First-principles data

When dissolved Ti in Cu (Fm-3m, No. 225) is calculated with RPBE on r2SCAN geometries (remark: the same calculation in r2SCAN missed its lab check on differences between solutes), the equilibrium activation energy of diffusion by vacancies, from its most stable site is 1.55 eV.

When dissolved Co in W (Im-3m, No. 229) is calculated with optB86b-vdW on r2SCAN geometries (remark: the same calculation in r2SCAN missed its lab check on differences between solutes), the equilibrium activation energy of diffusion by vacancies, from its most stable site is 4.70 eV.

We ran RPBE on r2SCAN geometries on dissolved Ag in Ir (Fm-3m, No. 225) (remark: the same calculation in r2SCAN missed its lab check on differences between solutes) and found that its equilibrium activation energy of diffusion by vacancies, from its most stable site is 3.68 eV.

We ran PBEsol on r2SCAN geometries on dissolved Ni in Mo (Im-3m) (remark: the same calculation in r2SCAN missed its lab check on differences between solutes) and found that its equilibrium activation energy of diffusion by vacancies, from its most stable site is 3.81 eV.

When dissolved Ru in Ta (Im-3m, No. 229) is calculated with RPBE on r2SCAN geometries (remark: the same calculation in r2SCAN missed its lab check on differences between solutes), the equilibrium activation energy of diffusion by vacancies, from its most stable site is 4.46 eV.

We ran PBEsol on r2SCAN geometries on dissolved Ti in Re (P63/mmc, No. 194) (remark: the same calculation in r2SCAN missed its lab check on differences between solutes) and found that its equilibrium activation energy of diffusion by vacancies, from its most stable site is 4.96 eV.

We ran PBEsol on r2SCAN geometries on dissolved Ru in Hf (P63/mmc, No. 194) (remark: the same calculation in r2SCAN missed its lab check on differences between solutes) and found that its equilibrium activation energy of diffusion by vacancies, from its most stable site is 3.04 eV.

We ran optB86b-vdW on r2SCAN geometries on dissolved W in Ti (P63/mmc, No. 194) (remark: the same calculation in r2SCAN missed its lab check on differences between solutes; this route is in doubt) and found that its equilibrium activation energy of diffusion by vacancies, from its most stable site is 2.61 eV.

When dissolved Co in Os (P63/mmc, No. 194) is calculated with optB86b-vdW on r2SCAN geometries (remark: the same calculation in r2SCAN missed its lab check on differences between solutes), the equilibrium activation energy of diffusion by vacancies, from its most stable site is 5.89 eV.

We ran RPBE on r2SCAN geometries on dissolved Ni in Zr (P63/mmc, No. 194) (remark: the same calculation in r2SCAN missed its lab check on differences between solutes) and found that its equilibrium activation energy of diffusion by vacancies, from its most stable site is 2.57 eV.

We ran RPBE on r2SCAN geometries on dissolved Hf in Rh (Fm-3m, No. 225) (remark: the same calculation in r2SCAN missed its lab check on differences between solutes) and found that its equilibrium activation energy of diffusion by vacancies, from its most stable site is 3.29 eV.

When dissolved Na in Ru (P63/mmc) is calculated with r2SCAN (remark: this method missed its lab check on differences between solutes), the equilibrium activation energy of diffusion by vacancies, from its most stable site is 4.55 eV.

We ran optB86b-vdW on r2SCAN geometries on dissolved Co in Nb (Im-3m) (remark: the same calculation in r2SCAN missed its lab check on differences between solutes) and found that its equilibrium activation energy of diffusion by vacancies, from its most stable site is 4.02 eV.